First-principles data

Q: What does r²SCAN+U give for tetragonal FeCr2O4 (300 K)?
A: The 100 × F_cubic/F_harmonic at classical thermal displacements is 15, the percentage contribution of four-phonon processes to the scattering of heat-carrying phonons is 9 and the percentage of lattice thermal conductivity from wave-like tunnelling is 3.

Q: What does r²SCAN+U give for KCrV2O7 (P2/c)?
A: The average on-site force constant of K is 30 N/m, the average on-site force constant of Cr is 358 N/m, the average on-site force constant of V is 626 N/m and the average on-site force constant of O is 257 N/m.

Task: estimate the r²SCAN result for RaNb2O6 (P21/c).
Answer: rms vibrational amplitude of Ra in the a direction at 298 K 0.070 Å, u_rms(Ra) along b at 298 K 0.093 Å, rms vibrational amplitude of radium in the c direction at 298 K 0.148 Å, rms vibrational amplitude of Nb in the a direction at 298 K 0.059 Å, u_rms(Nb) along b at 298 K 0.065 Å and rms vibrational amplitude of niobium in the c direction at 298 K 0.065 Å

Task: estimate the r²SCAN+rVV10 and r²SCAN result for Sr2P7I (P213) (remark: signs depend on the cell's orientation).
Answer: piezoelectric constant e14 0.25 C/m²

Task: estimate the PBEsol result for ZrFePd6 (P4/mmm).
Answer: minority-spin electron-phonon coupling constant λ 0.13 and electron–phonon transport coupling constant λ_tr for minority-spin carriers 0.16

Task: estimate the r²SCAN+SOC result for holes in Ba3MgGe2 (Ibam) (remark: The undoped crystal's own electrons and holes change the coefficient by 10 μV/K or more up to 10¹⁹ per cm³ at 600 K and up to 10²⁰ at 900 K, and the second set's often at heavier doping and lower temperature too. Those values, of which some even have their sign reversed, hang on the gap, and on giving electrons and holes the same relaxation time. r2SCAN usually makes a gap too narrow. HSE06 gives these bands a gap of 0.46 eV).
Answer: Seebeck coefficient (1e+18 cm⁻³ doping, 900 K) -89 μV/K, Seebeck coefficient (1e+19 cm⁻³ doping, 900 K) -41 μV/K, Seebeck coefficient (1e+20 cm⁻³ doping, 900 K) 238 μV/K and Seebeck coefficient (1e+21 cm⁻³ doping, 900 K) 142 μV/K

Q: What does HSE06 give for Gd2W3O12 (Pbcn)?
A: The clamped-ion dielectric permittivity ε(∞) is 2.59, the real part of the refractive index is 1.61, the birefringence δ is 0.019, the R (below E_g) is 0.054 and the electronic dipole polarizability is 30.7 Å³ per formula unit.

Task: estimate the HSE06+SOC result for electrons in bazirite (BaZrSi3O9).
Answer: (S²σ/τ)_max at T = 300 K 15 ×10¹⁰ W/(m K² s), (S²σ/τ)_max at T = 600 K 24 ×10¹⁰ W/(m K² s) and (S²σ/τ)_max at T = 900 K 29 ×10¹⁰ W/(m K² s)

Task: estimate the r²SCAN result for SrZnPF (P4/nmm) (at 300 K).
Answer: intragrain lattice thermal conductivity along a for a grain size of 100 nm 4.8 W/(m K), b-axis lattice thermal conductivity of a single 100 nm grain 4.8 W/(m K) and phonon thermal conductivity in the c direction inside one 100 nm grain 2.6 W/(m K)

Task: estimate the r²SCAN result for YHfPd4Al2 (P-6m2).
Answer: superconducting critical temperature T_c at μ* = 0.10 0.56 K and superconducting critical temperature T_c at μ* = 0.16 0.00 K

Q: What does r²SCAN+U+rVV10 give for Tl2VBr2Cl4 (C2/m)?
A: The phonon cut-off frequency ν_max is 371 1/cm, the highest zone-centre LO frequency is 371 1/cm, the mean phonon frequency is 130 1/cm, the θ_D (from mean phonon frequency) is 249 K, the widest gap in the phonon density of states is 23 1/cm and the zero-point energy (ZPE) is 24.2 meV/atom.

Task: estimate the r²SCAN result for 4H-Ge.
Answer: mean linear CTE at 300 K 6.5 10⁻⁶/K, mean coefficient of linear thermal expansion from 300 to 1000 K 7.1 10⁻⁶/K, α_L (full QHA, 300 K) 6.7 10⁻⁶/K, average Gruneisen parameter at 300 K 0.82, isochoric temperature derivative of pressure at 300 K 1.4 MPa/K and ZPE-induced relative change in equilibrium volume 0.39 % of volume
In the lab, Ge (Fd-3m) shows a Grüneisen parameter of 0.72 (298 K). In the lab, Ge (diamond cubic, Fd-3m) shows a linear thermal expansion coefficient of 6 10⁻⁶/K (300 K).